Computed values

DD-PBE0 on HSE06 geometries gives Ca on Al's site next to Li on Al's site in wurtzite AlN in P63mc (charge 0, spin 1/2, about C1 symmetry, nucleus: Al with 4 N at 1.84 to 1.99 Å, 1.99 Å from the atom with the most spin) (remark: the isotropic part lacks core polarization) an isotropic ²⁷Al hyperfine coupling a of -4.70 MHz and an axial ²⁷Al hyperfine coupling b (A∥ = a + 2b) of 1.88 MHz. PBEsol on HSE06 geometries gives interstitial Ni in corundum (Al$_{2}$O$_{3}$) (charge +1, spin 1/2, about Ci symmetry, nucleus: Al with 6 O at 1.83 to 1.99 Å, 3.7 Å from the atom with the most spin, mean of 2 alike) (remark: the isotropic part lacks core polarization) an isotropic ²⁷Al hyperfine coupling a of -2.06 MHz and an axial ²⁷Al hyperfine coupling b (A∥ = a + 2b) of 0.33 MHz.